First-principles data

ωB97M-V with measured sublimation enthalpies and rev-vdW-DF2's formation energy of the solid predicts that the reaction WCl5(g) + 3/2 Si3H8(g) → WSi2(s) + 5/2 SiCl2(g) + 6 H2(g) (remark: this method missed its lab check) has a heat of reaction at 298 K (ΔH) of -2.37 eV. ωB97M-V with measured sublimation enthalpies predicts that the reaction Ir(MeCp)(chd)(g) + 3/16 chd(g) → Ir(s) + cyclo[C(CH2)CHCHCHCH](g) + C6H6(g) + 9/8 CH4(g) (chd: 1,3-cyclohexadiene) (remark: this method missed its lab check) has a heat of reaction at 298 K (ΔH) of -0.24 eV.